Calculated properties

DFT-r2SCAN predicts that rhombohedral Ni₄Ti₃Sc (space group R-3m, #166) has a ΔE_f of -0.37 eV/atom.
r²SCAN+rVV10 predicts that rhombohedral Ba₂SbI (space group R-3m, #166) has a ΔE_f of -1.67 eV/atom.
DFT-r2SCAN gives rhombohedral Ga₃Ag₆Sr₂ (space group R-3c, #167) a ΔE_f of -0.28 eV/atom.
DFT-r2SCAN predicts that monoclinic InCu₂Pd₈ (space group C2/m, #12) has a ΔE_f of -0.22 eV/atom.
r²SCAN+rVV10 predicts that orthorhombic VCuK₂Se₄ (space group Fddd, #70) has a ΔE_f of -1.04 eV/atom.
DFT-r2SCAN gives β-Mn-type Al₂Mo₃C a ΔE_f of -0.20 eV/atom.
DFT-r2SCAN predicts that Cs3SrAs2O6 (space group P-3m1) has a ΔE_f of -1.92 eV/atom.
DFT-r2SCAN predicts that tetragonal Ru₃CrTi₄ (space group P4/mmm, #123) has a ΔE_f of -0.62 eV/atom.
DFT-r2SCAN predicts that Ti4O3N (space group Pm-3m) has a ΔE_f of -2.38 eV/atom.
DFT-r2SCAN predicts that Sc3IrCu2Al3 (space group P-62m) has a ΔE_f of -0.64 eV/atom.
DFT-r2SCAN gives orthorhombic In₃Zr₂ (space group Fdd2, #43) a ΔE_f of -0.39 eV/atom.
r²SCAN+rVV10 gives tetragonal Cd₂GeSe₄ (space group I-42m, #121) a ΔE_f of -0.54 eV/atom.
r²SCAN+rVV10 gives trigonal BiPbRbBr₆ (space group P-31c, #163) a ΔE_f of -1.15 eV/atom.
r²SCAN+rVV10 gives AlCr2Te4 (space group Fd-3m) a ΔE_f of -0.45 eV/atom.
DFT-r2SCAN predicts that orthorhombic Sc₃GeTe₂ (space group Fddd, #70) has a ΔE_f of -1.26 eV/atom.
r²SCAN+U gives monoclinic Li₃V₂P₃O₁₂ (space group P2₁/c, #14) a ΔE_f of -2.60 eV/atom.